Compound	Symmetry	Functional	ρ_calc [g/cm3]	Decomposition energy ΔEd (compound minus competing phases) [meV atom⁻¹]	E_coh [eV/atom]	DOS(EF) [per eV per atom]
TaV₃B₆C₂	P6/mmm	r²SCAN	7.18	260	6.63	0.35
Ni2FeGa	Fm-3m	r²SCAN	8.68	29	4.44	0.92